Mg₂In₂Se₅ (space group P3̄m1, #164) by PBEsol+D3(BJ) → hole eff. mass (directional harmonic avg.) 0.441 mₑ
Zn4Si3GeN8 (space group P1), at 1.5 GPa by PBEsol → lowest optical-branch frequency at the BZ center (negative for an imaginary mode) 136.8 cm^-1, average high-frequency dielectric constant 5.354, direction-averaged n(0) 2.314
Ca₂CuZn₃ (space group R3̄m, #166) by PBEsol → calculated Eg 0.00 eV
LuRuSn (space group P4/nmm, #129) by PBEsol+DMFT → largest persistent d-electron local moment in the paramagnet 0.037 Bohr magnetons, largest instantaneous d-shell magnetic moment 1.450 Bohr magnetons, QP mass enhancement 1.063